- H as an interstitial at the interface of TiSi(001) on Si(111), 1.95×10¹⁴ per cm²: HSE06 (remark: the contact is strongly strained; an idealized interface; the same calculation in r2SCAN failed its lab check) E<sub>seg</sub> (from bulk Si) -1.48 eV, segregation energy from bulk TiSi -0.01 eV, impurity energy in bulk TiSi relative to bulk silicon -1.47 eV
- junction between Ge and Cd<sub>0.25</sub>Mg<sub>0.75</sub>S on a (110) Ge substrate: HSE06+SOC valence band step from the second layer to the first layer 2.880 eV, theoretical bandgap of the first layer 0.716 eV, theoretical bandgap of the second layer 3.708 eV